CSe2 (Pbcn), at 3 GPa by HSE06+D3 -> enthalpy difference with respect to the P42/mnm structure -18.32 meV/atom